With DD-RSH-CAM, we obtain for the F_i defect in ordered Hf0.5Zr0.5O2 [No. 2] (an ordered alloy) (remark: the guest may have taken a host atom's site) a distance from the F atom to its nearest neighbour, Hf (charge +1) of 2.15 Å.